Calculated properties

Calculations on vacancy-mediated bismuth diffusion in IrSi in Pnma (substitutional on the Si site, paired with a Si vacancy, b < a < c setting, chemical potentials limited by the elemental phases or spontaneous vacancy formation, competing compounds neglected) with optB86b-vdW on r2SCAN geometries (remark: the same calculation in r2SCAN missed its lab check; an upper bound; diffusion in real samples may be far faster) yield a Q with thermal equilibrium vacancies (Ir-rich limit) of 3.06 eV and a Q with thermal equilibrium vacancies (Si-rich limit) of 4.36 eV.

Calculations on vacancy-mediated beryllium diffusion in Mo in Im-3m (substitutional on the Mo site, paired with V_Mo) with r2SCAN meta-GGA (remark: this method missed its lab check on differences between solutes) yield a diffusion activation energy at the equilibrium vacancy concentration of 4.40 eV and an activation energy of diffusion at a fixed vacancy concentration of 1.29 eV.

Calculations on La migration by the vacancy mechanism in NbSi2 in P6222 (on Si's site, paired with a vacancy of Si, rich limits set by the pure elements or spontaneous vacancies, ignoring other compounds) with PBEsol on r2SCAN geometries (remark: the same calculation in r2SCAN missed its lab check; diffusion in real samples may be far faster) yield a Q with thermal equilibrium vacancies (Nb-rich limit) of 1.58 eV and a Q with thermal equilibrium vacancies (Si-rich limit) of 2.57 eV.

With r2SCAN meta-GGA, we obtain for vacancy-mediated osmium diffusion in Si<sub>2</sub>W in I4/mmm (at a W lattice site with a paired W vacancy, rich limits bounded by the pure elements or by spontaneously forming vacancies, no competing compounds included) (remark: this method missed its lab check; may not be converged with the cell's size; an upper bound; diffusion in real samples may be far faster) a Q with thermal equilibrium vacancies (W-rich limit) of 10.01 eV and a Q with thermal equilibrium vacancies (Si-rich limit) of 9.07 eV.

Calculations on vacancy-mediated iridium diffusion in NV in P-6m2 (at a N lattice site with a paired N vacancy, rich limits bounded by the pure elements or by spontaneously forming vacancies, no competing compounds included) with RPBE on r2SCAN geometries (remark: the same calculation in r2SCAN missed its lab check; may not be converged with the cell's size; an upper bound; diffusion in real samples may be far faster) yield a Q with thermal equilibrium vacancies (V-rich limit) of 3.08 eV and a Q with thermal equilibrium vacancies (N-rich limit) of 5.03 eV.

With PBEsol on r2SCAN geometries, we obtain for Au migration by the vacancy mechanism in Ni2Al3 in P-3m1 (on Al's site, paired with a vacancy of Al, rich limits set by the pure elements or spontaneous vacancies, ignoring other compounds) (remark: the same calculation in r2SCAN missed its lab check; diffusion in real samples may be far faster) a Q with thermal equilibrium vacancies (Ni-rich limit) of 2.94 eV and a Q with thermal equilibrium vacancies (Al-rich limit) of 3.97 eV.

With RPBE on r2SCAN geometries, we obtain for vacancy-mediated iron diffusion in Al<sub>2</sub>Pt in Fm-3m (at an Al lattice site with a paired Al vacancy, rich limits bounded by the pure elements or by spontaneously forming vacancies, no competing compounds included) (remark: the same calculation in r2SCAN missed its lab check; diffusion in real samples may be far faster) a Q with thermal equilibrium vacancies (Pt-rich limit) of 1.67 eV and a Q with thermal equilibrium vacancies (Al-rich limit) of 2.99 eV.

With optB86b-vdW on r2SCAN geometries, we obtain for vacancy-mediated tin diffusion in Hf in P6<sub>3</sub>/mmc (substitutional on the Hf site, paired with V_Hf) (remark: the same calculation in r2SCAN missed its lab check on differences between solutes) a diffusion activation energy at the equilibrium vacancy concentration of 3.13 eV and an activation energy of diffusion at a fixed vacancy concentration of 0.81 eV.

With RPBE on r2SCAN geometries, we obtain for vacancy-mediated rhodium diffusion in NNb<sub>2</sub> in P-31m (at a Nb lattice site with a paired Nb vacancy, rich limits bounded by the pure elements or by spontaneously forming vacancies, no competing compounds included) (remark: the same calculation in r2SCAN missed its lab check; diffusion in real samples may be far faster) a Q with thermal equilibrium vacancies (Nb-rich limit) of 5.04 eV and a Q with thermal equilibrium vacancies (N-rich limit) of 3.82 eV.

With r2SCAN meta-GGA, we obtain for vacancy-mediated silver diffusion in CZr in Fm-3m (at a Zr lattice site with a paired Zr vacancy, rich limits bounded by the pure elements or by spontaneously forming vacancies, no competing compounds included) (remark: this method missed its lab check; a lower resting form isn't counted; an upper bound; a lower path may be missing; diffusion in real samples may be far faster) a Q with thermal equilibrium vacancies (Zr-rich limit) of 8.46 eV and a Q with thermal equilibrium vacancies (C-rich limit) of 7.32 eV.

With RPBE on r2SCAN geometries, we obtain for Na migration by the vacancy mechanism in RuSi in Pm-3m (on Si's site, paired with a vacancy of Si, rich limits set by the pure elements or spontaneous vacancies, ignoring other compounds) (remark: the same calculation in r2SCAN missed its lab check; may not be converged with the cell's size; diffusion in real samples may be far faster) a Q with thermal equilibrium vacancies (Ru-rich limit) of 2.36 eV and a Q with thermal equilibrium vacancies (Si-rich limit) of 2.83 eV.

With r2SCAN meta-GGA, we obtain for Bi migration by the vacancy mechanism in IrO2 in P42/mnm (on Ir's site, paired with a vacancy of Ir, rich limits set by the pure elements or spontaneous vacancies, ignoring other compounds) (remark: this method missed its lab check; diffusion in real samples may be far faster) a Q with thermal equilibrium vacancies (Ir-rich limit) of 8.41 eV and a Q with thermal equilibrium vacancies (O-rich limit) of 5.55 eV.